{"compound": "Fe₃Pd", "space_group": "P4/mmm, tetragonal", "method": "r2SCAN meta-GGA", "maximum magnetic moment on an individual atom [μ_B]": 3.33, "μ_0M_s [T]": 2.04, "magnitude of the spin polarisation of the Fermi-level density of states [%]": 49, "energy by which FM order is favored over the best competing order [meV per magnetic atom]": 29}
{"compound": "Co₈Au", "space_group": "I4/mmm, tetragonal", "method": "r2SCAN meta-GGA", "maximum magnetic moment on an individual atom [μ_B]": 1.97, "μ_0M_s [T]": 1.66, "magnitude of the spin polarisation of the Fermi-level density of states [%]": 62, "energy by which FM order is favored over the best competing order [meV per magnetic atom]": 250}
{"compound": "Nb2MnFe2Si", "space_group": "Cmcm", "method": "r2SCAN meta-GGA", "maximum magnetic moment on an individual atom [μ_B]": 2.27, "μ_0M_s [T]": 0.00, "magnitude of the spin polarisation of the Fermi-level density of states [%]": 0.00, "energy by which FM order is favored over the best competing order [meV per magnetic atom]": -34.9}
{"compound": "La₂₃GdCu₇MnO₄₈", "space_group": "Cm, monoclinic", "method": "r2SCAN+U", "remark": "the magnetic order is undecided", "maximum magnetic moment on an individual atom [μ_B]": 6.89, "μ_0M_s [T]": 0.11, "energy by which FM order is favored over the best competing order [meV per magnetic atom]": 0.0}